Simulation summary

pair of neutral Rb and Hf atoms in vacuum, lowest electronic state found, relative to the separated-atom limit by scalar-relativistic ωB97M-V (remark: not checked against measurements; lacks spin-orbit coupling, which matters here) => pair potential V(r) at r = 1.1 Å 146.8 eV, pair potential V(r) at r = 1.2 Å 97.85 eV, pair potential V(r) at r = 1.3 Å 66.34 eV, pair potential V(r) at r = 1.4 Å 45.53 eV, pair potential V(r) at r = 1.5 Å 31.64 eV, pair potential V(r) at r = 1.6 Å 22.09 eV
4H-SiC, migration of the arsenic interstitial, path: the lowest for long-range travel within one plane, charge +1 by HSE (remark: a change of spin could lower the barrier; a rival form or path lies close; not checked against measurements) => migration volume (positive if pressure raises the barrier) -6.1 Å3
clean Mo(110), inhibitor layer of trichloro(propyl)silane (bound by Si(nPr)Cl3 → SiC3H7* + 3 Cl*), 1.54 nm² of surface per supercell by rev-vdW-DF2//r²SCAN+rVV10 (remark: r2SCAN+rVV10 missed its lab check on layers' densities and losses; the first product reacted further) => ΔE_rxn per added molecule, 0 → 0.7 nm⁻² -5.64 eV, ΔE_rxn per added molecule, 0.7 → 1.3 nm⁻² -5.39 eV, ΔE_rxn per added molecule, 1.3 → 2 nm⁻² -4.28 eV
180° DW on (31-40) in wurtzite-type ZnO, IDB* model, kink interval 3½ cells, step mechanism: kink motion, biaxial strain (in the plane perpendicular to the polarization axis): -3% by LDA on r²SCAN+rVV10 geometries (remark: not checked against measurements) => DW energy 252.9 mJ/m², domain-wall sideways-motion barrier per unit area (entire wall advancing one step) 106.2 mJ/m²